Compound; Space group; Theory; Calculated E_g^dir [eV]
ordered CsBr0.75Cl0.25; Im-3m; HSE06@PBE; 5.882